DFT results

hydroxylated α-cristobalite SiO$_{2}$(101) with 4.9 single silanols per nm², reaction O-ZrCl3* + H2O → O-ZrCl2(OH)* + HCl (co-reactant's ligand exchange; following O-H* + ZrCl4 → O-ZrCl3* + HCl; the grafted Zr is bonded to one O and one OH of the surface), A = 1.63 nm² per surface cell / transition-state theory on rev-vdW-DF2//r2SCAN+rVV10 (remark: r2SCAN+rVV10 missed its lab check on barriers; the products lie above the transition state) / log10 of the rate constant of crossing the barrier in s⁻¹ (from the adsorbed state, 400 °C): 7.6
bixbyite In$_{2}$O$_{3}$ [Ia-3, #206], Fe dopant on an In site, S6-symmetric In site, neutral, 5 unpaired electrons, 1e20 defects/cm³, 300 K, relaxation-time approximation / r2SCAN + T-matrix and Boltzmann transport (remark: this method missed its lab check; leaves out scattering by the defect's spin or reorientation) / phonon frequency (below which 50% of the heat is carried): 1.5 THz / phonon mean free path (below which 50% of the heat is carried): 120 nm
amorphous In-Zn-O (In:Zn = 1:3) containing one interstitial O$_{2}$ molecule, E$_{F}$ = E$_{C}$, O$_{2}$ gas reference / HSE06 (relaxed in HSE06) (remark: a learned potential made the glass; not checked against measurements, and a related check on crystals missed; without dispersion) / standard deviation over sites beside voids of the formation energy (charge 0): 0.45 eV / standard deviation over sites beside voids of the formation energy (charge -1): 0.32 eV / standard deviation over sites beside voids of the formation energy (charge -2): 0.21 eV
amorphous Al$_{2}$O$_{3}$ with 7.2 OH per 100 Å² of surface, MoO2Cl2 adsorbed on a full inhibitor layer of butylamine (bound by BuNH2 + OH* → C4H10N* + H2O; 3.6 per nm²), less one molecule per cell,, A = 1.11 nm² per cell / HSE06-D3(BJ)//r2SCAN+rVV10 (remark: not checked against measurements; one patch of a glass that a learned potential made; the slab has a lower form) / molecular adsorption energy (negative if bound): -1.33 eV